Simulation summary

AFQMC run on MgS (C2/m) finished: cohesive energy (E_coh) = 3.849 eV per atom; vs experimental value: MgS (Fm-3m): cohesive energy 739 kJ/mol (heats of formation)
AFQMC run on CuAlTe2 (P-4m2) finished: cohesive energy (E_coh) = 3.447 eV per atom